Simulation summary

ZrCu4Se4 (I-42m); r2SCAN; frequency of the most intense IR-active phonon 297 1/cm; intensity of the strongest IR band 306 km/mol; total infrared intensity 580 km/mol; frequency of the highest polar LO mode 305 1/cm
SrTiB2O6 (R-3); r2SCAN; frequency of the most intense IR-active phonon 1211 1/cm; intensity of the strongest IR band 7617 km/mol; total infrared intensity 13711 km/mol; frequency of the highest polar LO mode 1400 1/cm
Al3LaCaO7 (P2_1); r2SCAN; frequency of the most intense IR-active phonon 772 1/cm; intensity of the strongest IR band 1592 km/mol; total infrared intensity 8069 km/mol; frequency of the highest polar LO mode 922 1/cm
V2Bi4O11 (P-1); r2SCAN; frequency of the most intense IR-active phonon 717 1/cm; intensity of the strongest IR band 3714 km/mol; total infrared intensity 22118 km/mol; frequency of the highest polar LO mode 955 1/cm
AlZnPS (R3m); r2SCAN; frequency of the most intense IR-active phonon 456 1/cm; intensity of the strongest IR band 724 km/mol; total infrared intensity 1630 km/mol; frequency of the highest polar LO mode 498 1/cm
Sn2ZnMgAs4 (I-4); r2SCAN+rVV10 and r2SCAN; frequency of the most intense IR-active phonon 294 1/cm; intensity of the strongest IR band 476 km/mol; total infrared intensity 1599 km/mol; frequency of the highest polar LO mode 319 1/cm
CuAu-ordered AlGaAs2; r2SCAN; frequency of the most intense IR-active phonon 354 1/cm; intensity of the strongest IR band 488 km/mol; total infrared intensity 1046 km/mol; frequency of the highest polar LO mode 393 1/cm
Dy3FeGaS7 (P63); r2SCAN and HSE06; frequency of the most intense IR-active phonon 198 1/cm; intensity of the strongest IR band 1864 km/mol; total infrared intensity 5277 km/mol; frequency of the highest polar LO mode 405 1/cm
Cu3In2(PO4)4 (P21/c); r2SCAN and HSE06; frequency of the most intense IR-active phonon 1070 1/cm; intensity of the strongest IR band 2148 km/mol; total infrared intensity 17069 km/mol; frequency of the highest polar LO mode 1206 1/cm
Al2MnTeO8 (Cmmm); r2SCAN+U and HSE06; frequency of the most intense IR-active phonon 503 1/cm; intensity of the strongest IR band 3374 km/mol; total infrared intensity 11681 km/mol; frequency of the highest polar LO mode 875 1/cm
Cr3NaO8 (C2/m); r2SCAN+U and HSE06; frequency of the most intense IR-active phonon 806 1/cm; intensity of the strongest IR band 3509 km/mol; total infrared intensity 9758 km/mol; frequency of the highest polar LO mode 1066 1/cm
KAg2FeV2O8 (P-3); r2SCAN+U and HSE06; frequency of the most intense IR-active phonon 726 1/cm; intensity of the strongest IR band 6858 km/mol; total infrared intensity 13699 km/mol; frequency of the highest polar LO mode 982 1/cm
FeCuLa2O6 (C2/m); r2SCAN+U and HSE06; frequency of the most intense IR-active phonon 332 1/cm; intensity of the strongest IR band 1812 km/mol; total infrared intensity 10653 km/mol; frequency of the highest polar LO mode 642 1/cm
CuC3N3H4Br (P-1); r2SCAN+rVV10 and r2SCAN; frequency of the most intense IR-active phonon 3216 1/cm; intensity of the strongest IR band 146 km/mol; total infrared intensity 1006 km/mol; frequency of the highest polar LO mode 3260 1/cm
triclinic TiNaSi2O6; r2SCAN+U and HSE06; frequency of the most intense IR-active phonon 897 1/cm; intensity of the strongest IR band 1440 km/mol; total infrared intensity 8416 km/mol; frequency of the highest polar LO mode 1164 1/cm
neodymium disilicate (P2_1/c); r2SCAN; frequency of the most intense IR-active phonon 875 1/cm; intensity of the strongest IR band 754 km/mol; total infrared intensity 8336 km/mol; frequency of the highest polar LO mode 1050 1/cm